crystal, symmetry, theory, main component V_zz of the EFG tensor at Ni [×10²¹ V/m²], η_Q(Ni), magnitude of the Ni quadrupole coupling constant [MHz], highest Ni NQR frequency [MHz], main component V_zz of the EFG tensor at Cr [×10²¹ V/m²], η_Q(Cr)
trigonal CrNiTeO6, "P-31c, #163", r²SCAN+U, -0.18, 0.00, 0.720, 0.360, 9.54, 0.00